Calculated properties

Q: What does TASK give for O at an interstitial site near the interface between the MoS₂ monolayer and its amorphous Al₂O₃ overlayer (5.5 Å deep in the a-Al₂O₃ layer measured from interface 1, with bonds to 2 Al and 1 O when charged +1, and to 3 Al when charged -2) (remark: one site in one model; the glass itself may hold the carrier; not converged with the cell's size; its depth differs with its charge; the same calculation in HSE06 missed its lab check)?
A: The (0/-2) charge transition level above the VBM of monolayer MoS₂ is 0.59 eV.

Task: estimate the HSE06+D3(BJ) result for an O(Hf)2 dangling-bond defect near the a-HfO₂/ML-MoS₂ interface (1.2 Å into the a-HfO₂ from interface 2) (remark: one site in one model; the defect moves or rebonds away from this site; this method missed its lab check).
Answer: (+1/-1) charge transition level above the VBM of monolayer MoS₂ 0.59 eV